DFT results

Calculations on an O atom (neighbours Zn at 1.86 Å (which has 4 O), In at 2.08 Å (6 O), In at 2.08 Å (6 O)) in amorphous InGaZnO4 (cooled at 270 K/ps) (defect-free, quenched sample 2, 1 eV broadening, energy scale calibrated to ZnO's measured peak) with r2SCAN with a full core hole (remark: such values missed their lab check; a learned potential made the glass) yield a photon energy at which the O K-edge absorption cross section first reaches 0.25 Mb of 531.59 eV, an intensity-weighted mean energy of the O K-edge absorption (528–548 eV) of 538.48 eV, a location of the 1st of 2 maxima in the O K-edge absorption cross-section of 533.3 eV and a photon energy of O K-edge absorption peak 2 of 2 of 536.4 eV.